DFT results

a free-standing (100) film of 8 cation layers cut from tetragonal (P42/nmc) Hf0.5Zr0.5O2, indexed on a 3.6 × 3.6 × 5.2 Å cell, Hf and Zr in alternate planes, with 1 NH3 taken up on each face per 37 Å² cell
functional: one-shot HSE06 on r2SCAN+rVV10 orbitals and geometries
remark: this method missed its lab check; it may have no barrier to the lower form; sensitive to the arrangement of H; only metastable; the k-mesh can miss a band edge
IE from the bulk valence band edge (two-face mean): 7.04 eV

m-Hf₀.₅Zr₀.₅O₂ (-111) slab in vacuum (P21/c, 6 cation layers), Hf and Zr in alternate planes, with 2 H2O taken up on each face, doped with 1 La for Hf and 1 interstitial H per 44 Å² cell, dopants in the second cation layer at the face with the higher vacuum level before doping
functional: one-shot HSE06 on r2SCAN+rVV10 orbitals and geometries
remark: not checked against measurements; sensitive to the arrangement of H; the k-mesh can miss a band edge
vacuum level minus VBM at the face whose vacuum level was higher before doping: 7.43 eV
ionization potential, face with the lower vacuum level before doping: 7.17 eV
electron affinity at the face with the higher vacuum level before doping: 1.99 eV
electron affinity at the face with the lower pre-doping vacuum level: 1.72 eV
theoretical E_gap (counting any surface states): 5.44 eV

antipolar o-HfO₂ (001) film (Pbca, freestanding, 6 cation layers thick), 2 Gd on Hf sites and 1 O vacancy per 52 Å² cell, dopants in the innermost layers, clean surfaces, indices of the 10.0 × 5.2 × 5.0 Å bulk cell
functional: r2SCAN+rVV10
remark: not checked against measurements; the k-mesh can miss a band edge; 4f levels left out
IP (surface with the higher vacuum level): 7.08 eV
depth of the valence band maximum below the lower of the two surface vacuum levels: 5.93 eV
electron affinity referenced to the higher of the slab's two vacuum levels: 3.36 eV
electron affinity relative to the lower of the film's two vacuum levels: 2.21 eV
theoretical E_gap (counting any surface states): 3.71 eV

Pbcn ZrO₂ (100) slab in vacuum (6 cation layers), top and bottom surfaces each with 1 HF added per 29 Å², Miller indices of the 5.0 × 5.6 × 5.2 Å cell
functional: r2SCAN+rVV10
remark: not checked against measurements; the Pbcn crystal isn't quite a minimum; sensitive to the arrangement of H; the k-mesh can miss a band edge
ionization energy averaged over both surfaces: 8.09 eV
average electron affinity (EA) of the top and bottom surfaces: 3.64 eV
theoretical E_gap (counting any surface states): 4.45 eV

free-standing rock-salt (Fm-3m) MgO(100) slab with 7 cation layers, dopants in the middle layers: 1 Sr for Mg in a bare 3×3 cell of 79 Å²
functional: r2SCAN+rVV10
remark: not checked against measurements; the k-mesh can miss a band edge
ionization energy averaged over both surfaces: 5.46 eV
average electron affinity (EA) of the top and bottom surfaces: 1.21 eV
theoretical E_gap (counting any surface states): 4.25 eV

m-HfO₂ (001) slab in vacuum (P21/c, 6 cation layers), 2×1, no adsorbates, 1 Al_Hf + 1 F_O / 53 Å², dopants in the outermost cation layer
functional: one-shot HSE06 on r2SCAN+rVV10 orbitals and geometries
remark: not checked against measurements; includes a lasting rearrangement of the host; the k-mesh can miss a band edge
ionization energy of the surface near the dopants: 8.78 eV
ionization potential on the side away from the dopants: 8.17 eV
electron affinity of the surface near the dopants: 3.39 eV
E_vac − E_CBM at the far surface: 2.78 eV
theoretical E_gap (counting any surface states): 5.39 eV

a free-standing (101) film of 5 cation layers cut from tetragonal (P42/nmc) HfO2, indexed on a 3.6 × 3.6 × 5.2 Å cell, with 4 × (O added as a peroxide) on each face per 45 Å² cell
functional: one-shot HSE06 on r2SCAN+rVV10 orbitals and geometries
remark: this method missed its lab check; it may have no barrier to the lower form; only metastable; the k-mesh can miss a band edge
IE from the bulk valence band edge (two-face mean): 8.92 eV

slab model of the orthorhombic Pca21 ZrO₂ (111) surface (free-standing, 6 cation layers), polar direction [001], 1×2 periodicity, 2 each of OH⁻/H⁺ adsorbed on the positive/negative surface, 2 Zr-site Al and 1 V_O, all per 92 Å² cell, dopants in the film's center
functional: one-shot HSE06 on r2SCAN+rVV10 orbitals and geometries
remark: not checked against measurements; sensitive to the arrangement of H; the k-mesh can miss a band edge
IP of the P+ surface: 7.22 eV
ionization potential (IP) of the negative polar face: 6.82 eV
E_vac − E_CBM at the positive polar face: 1.98 eV
electron affinity (negative polarization face): 1.58 eV
theoretical E_gap (counting any surface states): 5.24 eV

antipolar o-HfO₂ (001) film (Pbca, freestanding, 6 cation layers thick), a × b × c = 10.0 × 5.2 × 5.0 Å for indexing, unterminated, 1 Si_Hf in a 52 Å² surface cell, dopants in the sub-surface cation layer
functional: one-shot HSE06 on r2SCAN+rVV10 orbitals and geometries
remark: not checked against measurements; includes a lasting rearrangement of the host; the k-mesh can miss a band edge
ionization energy of the surface near the dopants: 7.50 eV
ionization potential on the side away from the dopants: 7.85 eV
electron affinity of the surface near the dopants: 2.27 eV
E_vac − E_CBM at the far surface: 2.61 eV
theoretical E_gap (counting any surface states): 5.24 eV

I41/amd TiO₂ (anatase) as a freestanding (101) slab 6 cation layers thick, 2×1 lateral cell (39 Å²), no adsorbates, 1 substitutional Al at Ti sites and 1 H_i, dopants in the subsurface cation layer
functional: r2SCAN+rVV10
remark: not checked against measurements; the k-mesh can miss a band edge
ionization energy of the surface near the dopants: 7.57 eV
ionization potential on the side away from the dopants: 7.69 eV
electron affinity of the surface near the dopants: 4.91 eV
E_vac − E_CBM at the far surface: 5.04 eV
theoretical E_gap (counting any surface states): 2.65 eV